Calculated properties

formula, space group, theory, energy relative to the composition-weighted average of Ti3Te and Ti3Se in their Pm-3n forms [meV per atom]
cubic ordered Ti3Te0.5Se0.5, Pm-3, RPA@r2SCAN, 12.08